DFT results

At the PBEsol+D3(BJ)-ATM level, MgGa2S4 [P-42m] shows an elastic modulus C$_{33}$ of 63.24 GPa, an elastic modulus C$_{44}$ of 26.53 GPa, a ν$_{VRH}$ of 0.301, a longitudinal wave velocity of the polycrystalline aggregate of 4.961 km/s, a transverse elastic wave velocity in the polycrystal of 2.647 km/s and an elastic-constant Debye temperature T$_{D}$ of 319.6 K.